| formula | space group | functional | result |
|---|---|---|---|
| SnSr4S5 | I4, tetragonal | r2SCAN+rVV10 | energy above the ground-state hull 24 meV/atom; E_coh 4.74 eV atom⁻¹; ρ 3.88 g cm⁻³; formation enthalpy with spin-orbit coupling -2.072 eV atom⁻¹ |
| Au2BaTe2S6 | P-1, triclinic | r2SCAN+rVV10 | NN Au–S separation 2.27 Å; NN Te–S separation 2.34 Å; NN Ba–S separation 3.14 Å |